Formula & System & Functional & Remark & Bond length O-H [Å] & Bond length O-Si [Å] & Bond length O-Al (to the adsorbate) [Å] \\
\hline
amorphous SiO2 with 4.1 OH groups/nm² & surface O atom (bonded to H and Si, and to Al of the adsorbate; 0.5 Å below the adsorbate-free surface's top heavy atom) beside the adsorbed product of the step O-H* + O-AlMeCl* → (O)2AlCl* + CH4 (earlier: AlMe2Cl monomer binds at O-H and loses Me as CH4), surface coverage 0.69 nm⁻² & r2SCAN+rVV10 & one small patch, and a learned potential made the glass; the surface is metastable, as it has a lower form; the product may have lower forms & 0.97 & 1.72 & 1.98 \\